crystal; space group; system; method; remark; result
Ge3IrMn2Sc3; #38; -; BLYP; -; "density of states within about 0.4 eV of the Fermi level 0.727 states/eV per atom; spin polarisation near the Fermi level -28.83 %; largest spin moment on one atom 2.767 μB"
MoS3TaTe; #10; indium-on-molybdenum substitution, 1 in 4; HSE06+D3(BJ); doubtful: the cells may differ in a second way, such as a distortion that only some of them made, so their differences needn't come from the stated change; density of states within about 0.4 eV of the Fermi level 0.252 states/eV per atom
GeNTa3; #63; -; TM; -; density of states within about 0.4 eV of the Fermi level 0.431 states/eV per atom
CuS4Sn2; #227; neutral sulfur vacancy, 28-atom cell; LDA; -; density of states within about 0.4 eV of the Fermi level 0.218 states/eV per atom
TiCo2NiSi5; P3m1; Mn substituting for Ti, 1 in 4; MS-PBEl; -; "density of states within about 0.4 eV of the Fermi level 0.359 states/eV per atom; spin polarisation near the Fermi level 0.49 %; net spin moment of the cell 1.683 μB; largest spin moment on one atom 2.471 μB"
Sb3Sn; #25; silicon-on-antimony substitution (next to 2 Sb and 4 Sn), 1 in 24; HSEsol; doubtful: the cells may differ in a second way, such as a distortion that only some of them made, so their differences needn't come from the stated change; density of states within about 0.4 eV of the Fermi level 0.374 states/eV per atom
2H-tantalum disulfide; -; hafnium-on-tantalum substitution, 4.17% Hf; rVV10; doubtful: this method may have relaxed the cell to another structure than the given one; density of states within about 0.4 eV of the Fermi level 0.631 states/eV per atom
OsO2Cl2; -; neutral Os-on-Cl antisite in a sheet, 20-atom cell; r2SCAN; -; density of states within about 0.4 eV of the Fermi level 0.610 states/eV per atom
C5Hf2MoZr2; #160; -; HSEsol; -; density of states within about 0.4 eV of the Fermi level 0.165 states/eV per atom
Sc3SiTe5Y2; #12; -; rev-vdW-DF2; -; density of states within about 0.4 eV of the Fermi level 0.300 states/eV per atom
Co9CuRu4; #156; gold-on-ruthenium substitution (site 4 of 4), 6.25% Au; r2SCAN; -; "density of states within about 0.4 eV of the Fermi level 0.945 states/eV per atom; spin polarisation near the Fermi level -27.02 %; net spin moment of the cell 60.24 μB; largest spin moment on one atom 1.887 μB"
GaGeMn6; #187; -; MS-PBEl; -; "density of states within about 0.4 eV of the Fermi level 0.935 states/eV per atom; spin polarisation near the Fermi level 1.85 %; largest spin moment on one atom 1.860 μB"